{"formula": "interface between bcc W(110) and C40-type TaSi2(0001)", "case": "listed from the bottom up, matched at 11:4 surface cells, strained by up to 1.9%, each crystal's close-packed rows turned from the last one's by 11°", "xc": "r²SCAN", "remark": "an idealized interface", "interfacial layer separation between the bottom W and the top TaSi2 [Å]": 2.30, "shortest W-Si distance between the lower W and the upper TaSi2 [Å]": 2.47, "shortest W-Ta distance between the lower W and the upper TaSi2 [Å]": 2.67}
{"formula": "dimerized Si(100) slab (2×1 reconstruction, one terminal H per dimer atom)", "case": "band of the C-H stretch of CH3 bonded to N (one mode per cell) at the reacting site after the step Si-H* + Hf(NEtMe)4 → Si-NEtMe* + HfH(NEtMe)3, 1.2 nm² cell", "xc": "rev-vdW-DF2", "remark": "the product may have lower forms", "mean bond length ⟨r⟩ of the stretching bonds [Å]": 1.105}
{"formula": "a-InGaZnO4 at a low density of 5.53 g/cm³", "case": "O vacancy holding one H (charge 0; as H on metal; the missing O was bonded to 3 In and 1 Ga; nearest metals Ga at 1.9 Å, In at 2.3 Å, In at 2.5 Å, In at 2.8 Å and In at 2.9 Å)", "xc": "HSE06", "remark": "not checked against measurements; a learned potential made the glass", "energy relative to the average of the two neighboring charge states (positive if this form is never stable) [eV]": 1.13}
{"formula": "F on O's site in amorphous In-Ga-Zn oxide (In:Ga:Zn = 2:1:2)", "case": "at an O site originally bonded to Zn at 2.01 Å, In at 2.08 Å, In at 2.19 Å, In at 2.24 Å", "xc": "HSE06", "remark": "a learned potential made the glass; not checked against measurements; one site in one model; the ion has left its site, so it's more like an interstitial near a neutral vacancy", "transition level ε(−1/+1) measured down from the CBM [eV]": -0.53}
{"formula": "tetragonal BaTiO3(001) thin film (space group P4mm) with iridium (001) top and bottom electrodes shorted together", "case": "16 cation planes thick, ending in TiO2 below and BaO above, fcc Ir strained to fit the film, abrupt single-domain model, polarized away from the top interface, planes counted from the interface that the polarization points away from", "xc": "r²SCAN+rVV10", "remark": "not checked against measurements", "out-of-plane polar cation–anion displacement in cation layer 1 [Å]": 0.41, "out-of-plane polar cation–anion displacement in cation layer 2 [Å]": 0.11, "out-of-plane polar cation–anion displacement in cation layer 3 [Å]": 0.13, "out-of-plane polar cation–anion displacement in cation layer 4 [Å]": 0.13, "out-of-plane polar cation–anion displacement in cation layer 5 [Å]": 0.11, "out-of-plane polar cation–anion displacement in cation layer 6 [Å]": 0.13}
{"formula": "the gas-phase reaction Pb(NMe2) → Pb + NMe2", "xc": "PBE0-D3(BJ)", "remark": "not checked against measurements; spin-orbit coupling is treated only roughly", "DH_298 (bond dissociation enthalpy) [kJ mol⁻¹]": 135.1, "reaction entropy at 298 K and 1 bar [J/(mol K)]": 121}
{"formula": "the gas-phase abstraction Pt(acac)2 + OH → Pt(CH3C(O)CHC(CH2)O)(acac) + H2O", "case": "acac: acetylacetonate", "xc": "ωB97X-D3(BJ)", "first reactant's reacting C–H bond length [Å]": 1.10, "Mayer bond order of the reacting C-H bond in the first reactant": 0.96, "Hirshfeld stockholder charge of the first reactant's platinum atom [e]": 0.34, "q_Hirshfeld(C) at the reaction site in the first reactant [e]": -0.11}
{"formula": "aqueous cleavage of the Si-O bond of Si(OH)3-OH by HF2⁻ with NH4⁺", "case": "3 further explicit waters, etchant at 1 mol/L, its parts already together, associative path", "xc": "DLPNO-CCSD(T)/CBS//B3LYP-D4 plus ωB97M-V/SMD solvation", "remark": "this method missed its lab check", "G_rel of the reactant complex (RC) at 25 °C, with the infinitely separated reactants set to zero [kJ mol⁻¹]": 15.5, "Gibbs energy of activation for TS1 measured from the separated reactants (Si-F formation and H transfer, 25 °C) [kJ mol⁻¹]": 55.9, "Gibbs free energy of the first intermediate (adduct) relative to the separated reactants at 25 °C [kJ mol⁻¹]": 40.8, "ΔG of the second intermediate vs. separated reactants (adduct, 25 °C) [kJ mol⁻¹]": 29.3, "TS3 free energy vs. free reactants (Si-O bond rupture, 25 °C) [kJ mol⁻¹]": 29.2, "Gibbs free energy of the product complex relative to the separated reactants at 25 °C [kJ mol⁻¹]": 0.8}
{"formula": "amorphous InZnO_x (In/Zn = 1/2)", "case": "Zn atom (bonded to 3 O; to 4 O without the defect; 2.00 Å from the defect) at an O vacancy (charge 0; the missing O was bonded to 2 In and 3 Zn; nearest metals Zn at 2.0 Å, In at 2.0 Å, Zn at 2.1 Å, In at 2.2 Å and Zn at 2.5 Å)", "xc": "LAK on r²SCAN geometries", "remark": "such values missed their lab check; a learned potential made the glass; it may ionize in a larger cell", "⁶⁷Zn quadrupolar coupling constant C_Q [MHz]": 17.2}
{"formula": "baddeleyite-type hafnium dioxide", "case": "pair made of an Al-on-Hf substitution and a F-on-O substitution, charge +1, spin 1/2, on the O site with 3 Hf at a mean 2.08 Å, about C1 symmetry, nucleus: Hf with 7 O at 2.04 to 2.21 Å, 2.21 Å from the atom with the most spin", "xc": "HSE06", "remark": "a lower, rearranged state exists", "spin density integrated over the atom's Voronoi cell [electrons]": -0.010, "local p-channel spin population (PAW-sphere projection) [electrons]": -0.001, "integrated d spin density inside the atomic PAW sphere [electrons]": -0.009}
{"formula": "α-quartz SiO2(10-10) with 7.6 vicinal silanols per nm²", "xc": "r²SCAN+rVV10", "remark": "a thin slab's edges, which may be those of its other face", "absolute VBM position (vacuum level = 0) [eV]": -8.49, "conduction band minimum relative to the vacuum level [eV]": -2.05}
{"formula": "gaseous MoOCl(NMe2)⁻", "case": "doublet, anion of: chloro(dimethylamido)oxomolybdenum", "xc": "ωB97X-D3(BJ)", "Hirshfeld atomic charge of Mo [e]": 0.27, "Hirshfeld atomic charge of O [e]": -0.47, "Hirshfeld atomic charge of Cl [e]": -0.41, "Hirshfeld charge on the NMe2 ligand [e]": -0.39, "Hirshfeld atomic spin population of molybdenum": 0.91, "Hirshfeld atomic spin population of oxygen": -0.02}